Computed values

beryllium in P63/mmc, #194, (10-10) biaxial strain, ε = -1.5%
functional: PBEsol
phonon-limited resistivity at 300 K: 3 μΩ cm
experiment: unstrained Be (α hcp, P63/mmc): resistivity 4 μΩ cm (293 K)

AlB2-type zirconium boride in P6/mmm, #191
functional: PBEsol
bulk modulus: 251 GPa
experiment: bulk modulus 215 GPa (AlB2 type)